First-principles data

Calculations on gaseous LaCl2(NiPr2)⁻ (doublet, anion of: dichloro(diisopropylamido)lanthanum) with ωB97X-D3(BJ) yield a Hirshfeld atomic charge of La of 0.24 e, a Hirshfeld charge on each Cl atom of -0.43 e, a HPA charge on N(iPr)₂ of -0.39 e, a spin population (Hirshfeld) of the lanthanum atom of 0.88, a Hirshfeld spin population on each Cl atom of 0.01 and a Hirshfeld-partitioned spin on the diisopropylamido ligand of 0.09.